Simulation summary

With GGA-PBE, we obtain for Np2 Rh2 Sn1 (#127) a D$_{calc}$ of 12.68 g/cm3, a ΔE vs. competing phases of -14 meV/atom, a cohesive energy of 5.36 eV/atom and a density of states at the Fermi level of 2.15 per eV per atom.
With r²SCAN, we obtain for Al1 Gd1 Pt1 (#62) a D$_{calc}$ of 10.52 g/cm3 and a cohesive energy of 5.61 eV/atom.
Calculations on F15 Mn4 (#5) with PBE+U yield a D$_{calc}$ of 3.04 g/cm3.
Calculations on H1 O2 Y1 (#6) with r2SCAN+rVV10 yield a D$_{calc}$ of 4.68 g/cm3, a ΔE vs. competing phases of 17 meV/atom and a cohesive energy of 5.99 eV/atom.
Calculations on LuFe2O4 (Pm) with r2SCAN+U yield a D$_{calc}$ of 7.46 g/cm3 and a ΔE vs. competing phases of 27 meV/atom.
Calculations on Ac1 I1 Te1 (#14) with r2SCAN+D4 yield a D$_{calc}$ of 6.22 g/cm3 and a ΔE vs. competing phases of 42 meV/atom.
Calculations on Cu4 Si2 Zr3 (#189) with GGA-PBE yield a D$_{calc}$ of 6.89 g/cm3, a ΔE vs. competing phases of -22 meV/atom, a cohesive energy of 5.19 eV/atom and a density of states at the Fermi level of 0.42 per eV per atom.
Calculations on Pd1 Sc1 Y1 (#189) with r²SCAN yield a D$_{calc}$ of 5.77 g/cm3, a ΔE vs. competing phases of 21 meV/atom, a cohesive energy of 4.72 eV/atom and a density of states at the Fermi level of 1.12 per eV per atom.